Simulation summary

polar o-Hf$_{0.5}$Zr$_{0.5}$O$_{2}$ with 6.25% of the cations replaced by Sr and 3.12% of the O sites left vacant as compensation, (001) film at -2% biaxial strain, one quasi-random Hf15Zr15Sr2O62 cell, uniform polarization reversal with oxygen crossing the cation planes, through Pbcm | r²SCAN+rVV10 | mean travel of the anions relative to the cations 0.662 Å | effective charge of an anion over its travel -1.96 e
polar o-Hf$_{0.5}$Zr$_{0.5}$O$_{2}$ with 6.25% of the cations replaced by Lu and 1.56% of the O sites left vacant as compensation, (111) film at +2% biaxial strain, one quasi-random Hf15Zr15Lu2O63 cell, uniform polarization reversal through the tetragonal structure | r²SCAN+rVV10 | mean travel of the anions relative to the cations 0.494 Å | effective charge of an anion over its travel -1.95 e